Calculated properties

compound & case & functional & remark & quadrupole coupling C_Q of ¹⁷O [MHz] \\
\hline
low-density amorphous InGaZnO$_4$ (5.53 g/cm³) & O atom (bonded to 3 Ga at 1.83 to 1.90 Å), non-defective cell, melt-quench realization 7 & LAK on r2SCAN geometries & such values missed their lab check; a learned potential made the glass & 4.00 \\